With r2SCAN ΔSCF on r2SCAN+rVV10 geometries, we obtain for an O atom (bonded to 2 Si of the surface) of reacted MoO2Cl2 (split into Cl2HMoO (with H from the slab, on Ge) and O (on Si)) on Si0.5Ge0.5(100)-(2×1), with one H on each dimer atom (coverage 0.82 per nm²) (remark: its lab check passed, but had no case like this; one random arrangement of the alloy; other products may be lower) a core-level O 1s binding energy (from the vacuum level of the adsorbate-free surface, calibrated to one measured line) of 535.76 eV. With r2SCAN with a full core hole, we obtain for the O atom (of those within 4 Å) whose 1s level changes most at an O vacancy (charge 0) in InGaZnO₄ (amorphous, low density, 5.24 g/cm³) (remark: such values missed their lab check; a learned potential made the glass; some sites include a lasting rearrangement of the glass) a shift of the onset of the O K-edge absorption (relative to the same atom without the defect, mean over 17 sites) of -0.18 eV, a shift of the onset of the O K-edge absorption (relative to the same atom without the defect, lowest of 17 sites) of -0.71 eV, a shift of the onset of the O K-edge absorption (relative to the same atom without the defect, highest of 17 sites) of 0.86 eV, a scatter (1σ) of the shift of the onset of the O K-edge absorption (over 17 sites) of 0.40 eV, a shift of the onset of the O K-edge absorption (relative to the same atom without the defect, mean over the 4 sites where it's bonded to 1 In and 2 Ga) of 0.03 eV and a shift of the onset of the O K-edge absorption (relative to the same atom without the defect, mean over the 3 sites where it's bonded to 1 In, 1 Ga and 1 Zn) of -0.19 eV. With r2SCAN+rVV10 on rescaled rev-vdW-DF2 geometries, we obtain for one tantalum atom incorporated on the silicon sublattice in the outermost plane of the silicon-terminated (111) face of CoSi₂ (structural relaxation displaces tantalum from the site) (remark: the same calculation in rev-vdW-DF2 missed its lab check on pure metals; the thin clean slab is slightly more stable with its upper planes slid) a substitution energy (Ta taken from solid Ta, Si returned to solid Si) of 1.00 eV and a segregation energy (from the like site 6.1 Å deep, negative if this site is favored) of 0.34 eV. Calculations on TiCl₄ adsorbate on a fluorinated m-HfO₂(1̄11) slab, 18.3 F atoms/nm² (molecularly adsorbed at 0.76 per nm²) with HSE06-D3//r2SCAN+rVV10 (remark: not checked against measurements; partly dissociated, with a bond stretched by over 18%; the surface is metastable, as it has a lower form; a bond of the surface opens) yield an adsorption energy (negative if bound) of -1.23 eV. Calculations on a Zn atom (bonded to 4 O; 3.83 Å from the defect) at interstitial H (charge +1; as a hydroxyl; nearest metals Ga at 2.2 Å, Ga at 2.3 Å, Ga at 2.6 Å, Ga at 2.8 Å and Ga at 3.4 Å) in a-GaZnO (Ga:Zn = 2:1) with r2SCAN (remark: not checked against measurements; a learned potential made the glass; without the cell's charged background, about 0.2 eV higher per unit of positive charge; with the core hole its sign may differ) yield an initial-state Zn 1s binding-energy shift (relative to its element's mean in the defect-free film) of -0.01 eV and an initial-state Zn 1s binding-energy shift (relative to the same atom without the defect) of 0.00 eV. Calculations on NbI₅ + AlH(CH₃)₂ → NbHI₄ + Al(CH₃)₂I (gas-phase ligand exchange) with ωB97X-D3(BJ) yield a Nb-I distance (reacting bond in the first reactant) of 2.60 Å, a Nb-I Mayer bond order (reacting bond in the first reactant) of 1.27, a Hirshfeld charge on the Nb in the first reactant of 0.46 e, a Al-H distance (reacting bond in the second reactant) of 1.59 Å, a Al-H Mayer bond order (reacting bond in the second reactant) of 0.94 and a Hirshfeld charge on the Al in the second reactant of 0.55 e. Calculations on Li-Al co-doped wurtzite ZnO with 4.17% Li and 4.17% Al on the cation sites (zero pressure, one Zn₄₄Li₂Al₂O₄₈ SQS) with r2SCAN+rVV10 yield a volume per cation site of 23.13 Å³, a c/a ratio of 1.609 and a mean internal parameter u of 0.3800. With LDA, we obtain for polar orthorhombic (Pca21) Hf0.25Zr0.75O2 with Ge on 6.25% of the cation sites (stress-free, one quasi-random Zr23Hf7Ge2O64 cell, single domain, axis 1 the long one and 3 along the polarization as counted from fluorite) (remark: not checked against measurements) an elastic constant C44 of 81 GPa, an elastic constant C55 of 76 GPa and an elastic constant C66 of 115 GPa. Calculations on an In atom (with a share of the trapped electrons; neighbours O at 2.10, 2.17, 2.18, 2.23 and 2.38 Å; nearest metal Ga at 3.06 Å; 2.55 Å from the defect) at interstitial H (charge -1; as a hydroxyl; nearest metals Ga at 2.5 Å, In at 2.6 Å, Ga at 2.7 Å, In at 2.7 Å and In at 3.5 Å) in a-InGaO (In:Ga = 1:2) with r2SCAN (remark: a learned potential made the glass; metals trap two of the electrons, and in HSE06 such forms are almost never as stable as charge +1; includes a lasting rearrangement of the glass) yield a gain of s electrons in the atom's sphere (relative to the same atom without the defect) of 0.06. With LDA, we obtain for Ruddlesden-Popper Sr3Ti2O7 ((001) film clamped to the lattice of SrMoO3, space group Cmc21, the ideal Ruddlesden-Popper cell's axes a ≤ b) (remark: the same calculation in PBEsol on the r2SCAN+rVV10 structure missed its lab check; functionals give different space groups) an optical permittivity along a of 5.42, an optical permittivity along b of 5.42 and an optical permittivity along c of 5.29. With r2SCAN on r2SCAN+rVV10 geometries, we obtain for silicon replacing aluminum paired with carbon replacing nitrogen at the 180-degree domain wall on (101̄0) in wurtzite AlN (IDB* zigzag inversion boundary, net charge 0 on the defect, crystal coordinates (0.333, 0.667, 0) and (-0.333, 0.333, 0) in the non-polar parent cell, defect density on the wall 1 per 93 Å², wall moving as a whole flat front) (remark: not checked against measurements) a highest overall climb for the wall to pass the defect (easier direction) of 3.416 eV, a highest overall climb for the wall to pass the defect (harder direction) of 3.470 eV and a barrier for the same area of wall without the defect of 3.110 eV. Calculations on one Cs atom on free-standing monolayer 1H-MoSe2 with one Se vacancy in the upper face (where it lands from above) with r2SCAN+rVV10 yield a Bader charge of Cs of 0.85 e, a Hirshfeld moment of Cs of 0.01 μB, a net spin moment of 1 μB, a shortest Cs-Se distance of 3.73 Å and a shortest Cs-Mo distance of 4.11 Å. Calculations on an O atom (bonded to 1 In, 1 Ga and 1 Zn; 3.47 Å from the defect) at an O vacancy holding two H (charge +2; as one H on metal and a hydroxyl; the missing O was bonded to 2 In and 1 Zn; nearest metals In at 1.9 Å, Zn at 2.3 Å, In at 2.6 Å, Ga at 2.9 Å and Ga at 3.3 Å) in amorphous mixed oxide of indium, gallium and zinc in the atomic proportions 3:2:1 with r2SCAN (remark: not checked against measurements; a learned potential made the glass; without the cell's charged background, about 0.2 eV higher per unit of positive charge; with the core hole its sign may differ) yield an initial-state O 1s binding-energy shift (relative to its element's mean in the defect-free film) of 0.31 eV and an initial-state O 1s binding-energy shift (relative to the same atom without the defect) of 0.47 eV. Calculations on C_Si-Kᵢ in alpha-quartz silicon(IV) oxide (in the q = +1 charge state) with r2SCAN (remark: such values missed their lab check) yield an initial-state O 1s binding-energy shift from the perfect crystal (mean over 2 atoms 1.3 Å from the defect's centre) of 1.56 eV, an initial-state O 1s binding-energy shift from the perfect crystal (one atom 2.4 Å from the defect's centre) of 1.39 eV, an initial-state O 1s binding-energy shift from the perfect crystal (one atom 2.6 Å from the defect's centre) of 1.35 eV, an initial-state Si 2p binding-energy shift from the perfect crystal (one atom 2.6 Å from the defect's centre) of 1.38 eV, an initial-state Si 2p binding-energy shift from the perfect crystal (one atom 2.8 Å from the defect's centre) of 1.20 eV and an initial-state O 1s binding-energy shift from the perfect crystal (one atom 3.0 Å from the defect's centre) of 1.25 eV. With rev-vdW-DF2, we obtain for an ordered monolayer of the thiol C12H23F3S (R-SH → RS* + H*, R = 12,12,12-trifluorododecyl, H* on a surface anion) on bare α-Al₂O₃(0001) slab (2.56 molecules/nm², 1 per cell) (remark: this kind of calculation missed its lab check; such changes were mostly too negative) a change in work function on coating (the step in the vacuum level, with no band bending) of 1.32 eV. Calculations on the reaction H* + H* → H2(g) (recombinative desorption) at the two atoms of one dimer (Si-H and Si-H) on H-covered Si(001)-2×1, calculated in a cell of four dimers (surface supercell of 1.18 nm²) with RPBE//r2SCAN+rVV10 (remark: r2SCAN+rVV10 missed its lab check on barriers) yield an activation barrier of 2.53 eV and a reverse barrier (from the adsorbed products) of 0.67 eV. Calculations on CH₃N(CH₃)CH₂CHCH₂* → N(CH₃)₂* + CH₂CHCH₂* on Al-terminated θ-CuAl₂(001) with RPBE//rev-vdW-DF2 (remark: not checked against measurements) yield a reaction energy (each species adsorbed separately) of -0.55 eV. Calculations on the reaction Ru(tmm)(CO)3 → Ru(tmm)(CO)2* + CO* (Ru(tmm)(CO)3 = tricarbonyl(trimethylenemethane)ruthenium) at a full inhibitor layer of acetylacetone (enol) (bound by Hacac → C5H7O2* + ½ H2; 2.7 per nm²) on bare copper(111) (1.48 nm² surface unit cell, gas-phase pressure of 10 Pa) with transition-state theory on rev-vdW-DF2//r2SCAN+rVV10 (remark: not checked against measurements; from a constrained structure, not a true saddle; the inhibitors move aside, over an unknown barrier; the top may be a constrained point on the way into the layer; with estimated vibrations) yield a Arrhenius activation energy of the reaction from the adsorbed state (250 °C) of 1.07 eV, a log10 of the rate constant of the reaction from the adsorbed state in s⁻¹ (250 °C) of 1.8, a log10 of the reverse rate constant in s⁻¹ (250 °C) of 1.3 and a log10 of the forward rate per site in s⁻¹, ignoring the reverse reaction (250 °C) of -9.7. Calculations on Fe_W+V_S defect complex in free-standing 2H-WS₂ single layer with dielectric-dependent range-separated hybrid r2SCAN yield a most stable charge with Fermi level in mid gap of 0.00 e, a highest stable charge of 1 e and a lowest stable charge of -2 e. Calculations on hcp Ru(11-22) with a flat, clean surface (single primitive cell in the surface plane, no lateral supercell) with r2SCAN yield a relaxation of the top interlayer spacing (negative if it contracts) of -13.9 %. Calculations on an adlayer of atomic Br on Al-terminated Al3Ti(110) (1.4 nm² cell) with optB88-vdW//rev-vdW-DF2 (remark: not checked against measurements; lies above a mixture of thinner and denser layers in rev-vdW-DF2) yield a mean formation energy per adsorbate (5.7 per nm², against Br2(g)) of -1.94 eV. Calculations on a Si dangling bond (backed by three Si) near the interface of Si2N2O on Si(001) (1.0 Å into the Si from interface 2, total charge 0, reaction: Si• + HF → Si-F + H) with HISS (remark: one path at one site in one model; a route with other bond changes is lower; the released atom ends up bonded, not free; an end point may not be fully relaxed; not checked against measurements) yield a forward barrier of 1.19 eV and a reverse barrier of 1.75 eV. Calculations on Mo(CO)6 adsorbed on amorphous WO3 with 4.1 OH per nm² (a model of tungsten's native oxide) (1.46 nm² cell) with ωB97M-V//r2SCAN+rVV10 (remark: not checked against measurements; one patch of a glass that a learned potential made) yield a molecular adsorption energy (negative if bound) of -0.66 eV. Calculations on D019 Al3Y(0001) with one adsorbed C atom per cell (surface cell area 137 Å²) with r2SCAN yield a mean Al-C bond length between added atoms and the substrate of 1.97 Å and a mean Y-C bond length between added atoms and the substrate of 2.48 Å. Calculations on N2H4 adsorbed on Mo(110) precovered with 1.7 PhEt per nm² (1.75 nm² cell, PhEt: ethylbenzene) with optB88-vdW//rev-vdW-DF2 (remark: the same calculation in rev-vdW-DF2 missed its lab check on clean surfaces; the search may have missed a lower arrangement of the layer; the clean surface's cell may differ in width) yield a change in adsorption energy from the clean surface (positive if weaker) of 0.42 eV. With ωB97M-V//ωB97X-D3(BJ), we obtain for the gas-phase reaction SiCl(CH3)3 + SiH(OSiH3)3 → Si(CH3)3(Si(OSiH3)3) + HCl (second reactant: a molecular model of a hydride; surface modeled: silica) a Eckart tunneling factor at the highest transition state (100 °C) of 1.6, a Eckart tunneling factor at the highest transition state (200 °C) of 1.3, a Eckart tunneling factor at the highest transition state (300 °C) of 1.2 and a Eckart tunneling factor at the highest transition state (400 °C) of 1.1. With a collision-limit estimate on PBE0-D3(BJ), we obtain for the gas-phase reaction Ga(triaz) → Ga + triaz (triaz: 1,3-diisopropyltriazenido) (remark: not checked against measurements) a log10 of an upper bound on the high-pressure rate constant in s⁻¹ (200 °C) of -18.3, a log10 of an upper bound on the high-pressure rate constant in s⁻¹ (300 °C) of -12.1 and a log10 of an upper bound on the high-pressure rate constant in s⁻¹ (400 °C) of -7.8. Calculations on Mg-Ti codoped zincblende GaN with 16.7% and 16.7% of the cations replaced, respectively (zero pressure, one Ga₃₂Mg₈Ti₈N₄₈ SQS) with r2SCAN (remark: not checked against measurements) yield an energy relative to the wurtzite phase of 16.3 meV per formula unit. Calculations on C_As in gallium monoarsenide (charge state -1, free-carrier scattering neglected, defect concentration 1 × 10²⁰ cm⁻³) with PBEsol (partly with r2SCAN force constants) + T-matrix and Boltzmann transport (remark: the same calculation in r2SCAN missed its lab check on dopants that give free carriers; the defect's scattering is probably a little low) yield a reduction of the lattice thermal conductivity at 300 K of 26 % and an added thermal resistivity at 300 K of 9.6 m K/kW. Calculations on the gas-phase reaction Sr(iPr-amd)2 + H2O → Sr(OH)(iPr-amd) + HiPr-amd (iPr-amd: N,N'-diisopropylacetamidinato) with transition-state theory on ωB97M(2)//PBE0-D3(BJ) (remark: not checked against measurements; the saddle lies below the separated products; the reactants first form a complex; the barrier from the reactants' complex may be much higher) yield a log10 of the rate per molecule in s⁻¹ under 100 Pa of the co-reactant (200 °C) of 5.4, a log10 of the rate per molecule in s⁻¹ under 100 Pa of the co-reactant (300 °C) of 6.2 and a log10 of the rate per molecule in s⁻¹ under 100 Pa of the co-reactant (400 °C) of 6.7. With PBE0-D3(BJ)//ωB97X-D3(BJ), we obtain for the gas-phase dissociative ionization e⁻ + BMe2(NHtBu) → BMe2 + NHtBu⁺ (rearranged) + 2 e⁻ (remark: not checked against measurements) a thermochemical threshold energy at 0 K of 10.27 eV. With r2SCAN, we obtain for an O atom (bonded to 1 In and 2 Zn; 2.70 Å from the defect) at interstitial H (charge -1; as H on metal; nearest metals Zn at 1.6 Å, Zn at 1.8 Å, In at 2.6 Å, In at 2.8 Å and Zn at 3.2 Å) in a-InZnO (In:Zn = 1:1) (remark: such values missed their lab check; a learned potential made the glass; usually not the lowest form at this charge; includes a lasting rearrangement of the glass) a quadrupole coupling C_Q of ¹⁷O of 3.89 MHz and a field-gradient asymmetry η of 0.16.